We ran RPBE//rev-vdW-DF2 on the reaction CoCl2* → CoCl* + Cl* on Co/Si-terminated CoSi(100) precovered with 20.5 Co per nm² (1.17 nm² cell) and found that its reverse reaction barrier with respect to separately adsorbed products is 0.18 eV, its TS energy vs. gas-phase reactant is -2.84 eV and its transition-state energy relative to that on the clean surface, both referenced to the gas phase is -0.73 eV.

We ran optB88-vdW//rev-vdW-DF2 on the SiH3CH3* → SiH2CH3* + H* step on CsCl-type RuSi(110) with Ru/Si termination and a CO precoverage of 6.2 nm⁻² (0.97 nm² cell) (remark: the same calculation in rev-vdW-DF2 missed its lab check on clean surfaces' barriers) and found that its reverse reaction barrier with respect to separately adsorbed products is 0.93 eV, its TS energy vs. gas-phase reactant is -0.27 eV and its transition-state energy relative to that on the clean surface, both referenced to the gas phase is 0.84 eV.